Calculated properties

Compound	Symmetry	Functional	V/N [Å3/atom]
MgCr2V2S8	Imm2, #44	DFT (r2SCAN)	18.8